DFT results

We ran r²SCAN+rVV10 on a 3-layer stack of α-In2Se3-type In2S3 (fourfold side up) in AcBbA BaCcB CbAaC stacking (sites lettered from the bottom, anions in capitals) (remark: not checked against measurements; rough, as the gap is nearly or fully closed) and found that its share of the conduction band minimum on layer 2 from the bottom is 0.00 % and its share of the conduction band minimum on layer 3 from the bottom is 0.00 %.
When a 3-layer stack of α-In2Se3 (fourfold side down) in AbBcA CaAbC BcCaB stacking (sites lettered from the bottom, anions in capitals) is calculated with r²SCAN+rVV10 (remark: not checked against measurements; rough, as the gap is nearly or fully closed), the share of the conduction band minimum on layer 2 from the bottom is 0.00 % and the share of the conduction band minimum on layer 3 from the bottom is 100 %.